Compound & System & Method & Remark & C_Q (e²qQ/h) of ¹⁷O [MHz] \\
\hline
amorphous phase of InGaZnO$_4$ (3 K/ps quench) & O atom (bonded to 2 In and 1 Ga; 3.69 Å from the defect) at an O vacancy holding one H (charge +1; as H on metal; the missing O was bonded to 1 Ga and 3 Zn; nearest metals Ga at 1.8 Å, Zn at 1.9 Å, Zn at 2.9 Å, Zn at 3.1 Å and Ga at 3.3 Å) & HSE06 on r2SCAN geometries & such values missed their lab check; a learned potential made the glass; includes a lasting rearrangement of the glass & 5.73 \\